DFT results

Within PBEsol, a kink in the A-type step on the (111) surface of Pt (Fm-3m, #225) (modeled as a stepped and kinked (659) surface, not reconstructed, inter-kink distance = 9.7 Å, terrace width = 9.1 Å) is found to have a lowering of the kink energy by relaxation of 133 meV and a number of missing neighbours per kink (within 3.32 Å, beyond the straight step's) of 1. A kink in a ledge lying along [1-11] on the (110) surface plane of Al1 Ru1 (Pm-3m, #221) (unreconstructed, obtained from the kinked (10 7 -2) surface (d_kink = 12.0 Å, L_terrace = 8.9 Å), the kink variant short of 0.5 Al atoms compared with bulk and terrace stoichiometry) was studied in PBEsol (remark: may include a rearrangement that the flat terrace's cell can't make), where its lowering of the kink energy by relaxation equals 226 meV.